formula	system	theory	remark	Rice-Wang strengthening energy per solute atom (positive = strengthening, negative = embrittling), solute in its most stable site on either fracture surface [eV]
Co occupying a Si site at the coincidence-site-lattice Σ5 (210)[001] symmetric tilt boundary in fluorite NiSi₂	one solute atom per 1.30 nm²	RPBE	not checked against measurements; the fracture surfaces are metastable; the cut leaves faces that lie above the crystal's plain ones	0.30